{"formula": "BaIn2", "sg": "No. 74", "xc": "DFT-r2SCAN", "bulk modulus [GPa]": 35}
{"formula": "AgMg2GaSe4", "sg": "I-42m", "case": "temperature: 300", "xc": "DFT-PBEsol", "κL in the highest-conductivity direction (BTE, PBEsol, 300 K) [W/m-K]": 2.35, "average lattice thermal conductivity of the isotopically pure crystal at 300 K (BTE, PBEsol) [W/m-K]": 2.32, "τ_4ph⁻¹/τ_tot⁻¹ of heat-carrying modes (300 K, BTE, PBEsol) [%]": 24.0, "PBEsol BTE phonon MFP at 50% thermal conductivity accumulation at 300 K [nm]": 57.3, "κL along a at 300 K (PBEsol, phonon BTE) [W/m-K]": 2.35, "b-axis lattice thermal conductivity κ_lat at 300 K (PBEsol, phonon BTE) [W/m-K]": 2.35}
{"formula": "ScAlCO", "sg": "No. 186", "xc": "DFT-HSE06", "calculated bandgap [eV]": 2.21}
{"formula": "kesterite Ag2ZnSnTe4", "xc": "DFT-r2SCAN", "lattice contribution to the thermal conductivity along a at 300 K (Boltzmann transport, r2SCAN functional) [W/m-K]": 1.73, "κph(300 K) parallel to b from the Peierls–Boltzmann equation at the r²SCAN level [W/m-K]": 1.73, "phonon thermal conductivity along the c axis at 300 K from r2SCAN Boltzmann transport calculations [W/m-K]": 1.70, "phonon MFP at 50% of cumulative κL at 300 K from the Boltzmann transport equation with r2SCAN [nm]": 114.5, "direction-averaged phonon thermal conductivity of the isotopically pure crystal at 300 K from the Boltzmann transport equation with r2SCAN [W/m-K]": 1.73, "Γ_4ph/Γ_total of heat-carrying phonons at 300 K (r2SCAN, BTE) [%]": 24.9}
{"formula": "Mn2Fe3In3", "sg": "No. 71", "xc": "DFT-r2SCAN", "theoretical density [g/cm3]": 7.97, "formation energy ΔEcp relative to the most competing phases [meV atom⁻¹]": 179, "cohesive energy [eV per atom]": 3.31, "DOS(EF) [per eV per atom]": 0.41}
{"formula": "SrAl2As2O7", "sg": "No. 155", "xc": "evGW0", "calculated bandgap [eV]": 7.48}
{"formula": "Cu2ZnGeSe2S2", "sg": "No. 5", "xc": "the Bethe-Salpeter equation for an X-ray absorption spectrum (on r2SCAN's bands)", "BSE-calculated cross-section σ at the first peak of the sulfur K-edge NEXAFS spectrum [Mb]": 0.18}
{"formula": "FeCo3Al2", "sg": "P4/mmm", "case": "(103) surface", "xc": "DFT-r2SCAN", "surface energy γ [J/m²]": 2.45}
{"formula": "HfPtAu", "sg": "P4/nmm", "xc": "DFT-r2SCAN", "magnetic moment [μB per atom]": 0.00}
{"formula": "Y2AgAl3", "sg": "No. 8", "xc": "DFT-r2SCAN", "formation enthalpy [eV per atom]": -0.50}
{"formula": "YVB4", "sg": "Pbam", "xc": "DFT-r2SCAN", "theoretical density [g/cm3]": 5.07, "formation energy ΔEcp relative to the most competing phases [meV atom⁻¹]": -19, "cohesive energy [eV per atom]": 6.34, "DOS(EF) [per eV per atom]": 0.18}
{"formula": "ZnBe3Se4 (11-20) surface", "sg": "No. 160", "xc": "DFT-r2SCAN", "surface energy γ [J/m²]": 0.44}